First-principles data

DFT-PBEsol run on c-boron nitride, interstitial vanadium diffusion, path: the lowest for long-range travel, charge +2 (remark: a change of spin could lower the barrier; a rival form or path lies close; not checked against measurements) finished: lowest eigenvalue of the saddle-point elastic dipole tensor relative to the orientation-averaged ground state (positive for lattice expansion) = -11.3 eV, middle principal value of the elastic dipole difference between the transition state and the orientational average of the ground state, positive for expansion = -2.7 eV, ΔP_max, largest principal elastic dipole of the transition state after subtracting the orientation-averaged ground-state dipole (positive for dilatation of the crystal) = 2.8 eV
DFT-PBEsol run on cubic scandium(III) oxide (No. 206), V_Sc-mediated Y_Sc diffusion, path: the lowest for long-range travel along one line, charge -3 (remark: a rival form or path lies close; not checked against measurements) finished: lowest eigenvalue of the saddle-point elastic dipole tensor relative to the orientation-averaged ground state (positive for lattice expansion) = -9.8 eV, middle principal value of the elastic dipole difference between the transition state and the orientational average of the ground state, positive for expansion = 0.5 eV, ΔP_max, largest principal elastic dipole of the transition state after subtracting the orientation-averaged ground-state dipole (positive for dilatation of the crystal) = 11.1 eV